Simulation summary

Crystal  Space group  System  Functional  Remark  Result
Co  Fm-3m  interstitial O-O pair, 108 host sites per supercell, solute spacing 2.46 Å, CN = 6 (Co) for each O, 2 host atoms common to both coordination shells, parallel spins (↑↑)  PBEsol on rescaled r2SCAN geometries  not checked against measurements  binding energy (positive if they attract) 0.161 eV
amorphous In-Zn oxide (In:Zn = 1:3)  -  O atom (bonded to 4 Zn at 1.90 to 2.12 Å), defect-free, quenched sample 3  LAK on r2SCAN geometries  such values missed their lab check; a learned potential made the glass  quadrupole coupling C_Q of ¹⁷O -2.06 MHz